Simulation summary

hybrid DFT (HSE06) gives a N interstitial defect in monoclinic hafnia (net spin 1 μB at charge +2 and 0 μB at charge +1) (remark: the host also self-traps holes; such energies were too low in their lab check) a vertical luminescence energy for valence-band hole capture, initial defect charge +1 of 0.20 eV and a vertical photoionisation energy for hole release from charge state +2 of 4.08 eV.
DFT (r2SCAN) predicts that an O atom (bonded to 3 In at 2.04 to 2.10 Å) (the highest in coupling of 3 such) in amorphous In2O3 (defect-free, quenched sample 1) (remark: such values missed their lab check; a learned potential made the glass) has a C_Q (e²qQ/h) of ¹⁷O of 4.96 MHz and a quadrupolar asymmetry parameter η_Q of 0.24.
DFT (r2SCAN) predicts that P on Ga's site in wurtzite GaN [P63mc] (charge +2, C3v symmetry, local vibrational mode: the highest of 5, 2-fold degenerate) has a mode kinetic energy fraction on N at 1.69 Å from the defect P atom (higher value of 2 such neighbors) of 0.31, a mode kinetic energy fraction on N at 1.69 Å from the defect P atom (lower value of 2 such neighbors) of 0.31, a proportion of the vibrational mode's kinetic energy localised on the phosphorus of the defect of 0.20 and a fraction of the mode's kinetic energy on one N atom 1.70 Å from the defect P atom of 0.02.
PBE0-D3(BJ)//ωB97X-D3(BJ) predicts that gaseous TiMeF3 (name: trifluoro(methyl)titanium) (remark: not checked against measurements) has an ionization energy without geometry relaxation of 11.14 eV, an adiabatic ionization potential of 10.19 eV, an EA (vertical) of 0.46 eV, an EA (adiabatic) of 1.21 eV and a vertical detachment energy of the anion of 1.97 eV.